First-principles data

* otherwise hydrogen-terminated Si(110) surface, band of the bend of SiH bonded to three Si (4 modes per cell) beside the reacting site before the step AsH3(g) → AsH2* + H* (at two bonded surface atoms (bare Ge and bare Ge)), A_cell = 1.3 nm²: r2SCAN+rVV10 (remark: not checked against measurements) infrared intensity I_⊥ (per cell, field perpendicular to the surface plane) 1.8 km/mol
* 4H-SiC, S-for-C substitution next to a S-for-C substitution, 4H polytype, charge +1, spin 1/2, on the hexagonal site of C and the quasi-cubic site of C, about Cs symmetry, nucleus: S with 4 Si at 2.12 to 2.29 Å, part of the defect, 2.29 Å from the atom with the most spin: HSE06 (remark: the isotropic part lacks core polarization) smallest-magnitude principal component of A(³³S) 45.8 MHz, ³³S A-tensor eigenvalue with the middle absolute value 45.9 MHz, sulfur-33 hyperfine interaction principal value of greatest magnitude 48.8 MHz
* cubic GaP, Be-for-Ga substitution: r2SCAN with HSE06 band edges + a hydrogenic model with r2SCAN's band mass (remark: this method missed its lab check) acceptor ionization energy (0/1−) 0.06 eV, (0/1−) thermodynamic transition level below the conduction band edge 2.20 eV; vs observed: GaP (F-43m): defect level above the valence band 0.056 eV (for Be, acceptor); GaP (zincblende, F-43m): defect level above the valence band 0.0566 eV (for Be, acceptor, Ga site)
* Ar at the coincidence-site interface joining Mo(001) to TiN(001), area per solute 0.79 nm², supercell with 8:9 surface cells, rotation angle 45°, in-plane strains in TiN of -0.7% and -0.7%: r2SCAN (remark: this method missed its lab check; an idealized interface, with no sites tried inside the TiN; a lower, rearranged form isn't counted) change in ideal work of separation per segregant atom, Rice-Wang thermodynamic model, segregant on the TiN fracture surface (negative if embrittling) -4.55 eV, change in interfacial work of separation ΔW_sep per area, solute on the TiN side after fracture -0.92 J/m2